First-principles data

crystal	symmetry	method	onset of direct absorption at 10 per μm [eV]	direct absorption at 589 nm [per μm]	efficiency of an ideal solar cell 0.5 μm thick by direct absorption [%]
Zn2TiO4	Fd-3m	r²SCAN shifted to the HSE06 gap	5.45	0.00	0.0
antiperovskite Li3HSe	-	r²SCAN shifted to the HSE06 gap	5.14	0.00	0.0
rubidium lithium gadolinium chloride (Rb2LiGdCl6)	Fm-3m, no. 225	r²SCAN+rVV10 shifted to the HSE06 gap	7.36	0.00	0.0
Mg6SiO8	Fm-3m	r²SCAN shifted to the HSE06 gap	7.32	0.00	0.0